Formula  Space group  System  observed  Theory  Theoretical bandgap [eV]
InPd6V  P4/mmm, No. 123  -  -  optB88-vdW  0.00
CaMg2Sb2  P-3m1  -  -  M05  1.93
GaAlInB2N5  Cm  -2.4% biaxial strain in the (001) plane  -  DD-r2SCANH  3.70
BrCl3F4Rb2Sc2  I4mm, No. 107  -  -  DFT-HSE06  5.64
Na2GeBr2Cl2  Cmmm  -  -  DFT-PBEsol  2.73
Ba3SrNb2O9  P-3m1  -2.4% biaxial strain in the (0001) plane  -  M08-SO  7.46
NbSi2  Cmcm  +1.2% biaxial strain in the (001) plane  unstrained NbSi2 (phase not stated): band gap = 0 eV (metallic, no gap)  DFT-HSE06  0.00
CdAs2  I4122  -1% biaxial strain in the (001) plane  unstrained CdAs2 (tetragonal, I4122): band gap = 1.0 eV  PBE0  1.50
AgAuBr2Cl2  P-1, No. 2  -  -  HSE06+D3(BJ)  1.56
CGe3Pb2Si2  Cm, No. 8  -  -  DFT (LDA)  0.00
GaHf2Pd  Fm-3m, No. 225  -  -  r2SCAN+SOC  0.00
Mg3Pb3Se5Te  P3m1, No. 156  constrained to the Mg3Cd3Se5Te lattice  -  PBEsol0+SOC  1.51
potassium azide  R-3m, No. 166  -  -  DFT-r2SCAN  4.71
ScPS4  P-1  -  -  HSE06+D3(BJ)  2.65
Ba3NBi  P63/mmc  -  -  DFT-HSE06  1.47
half-Heusler titanium nickel tin  F-43m, No. 216  -  -  DFT-HSE06  0.67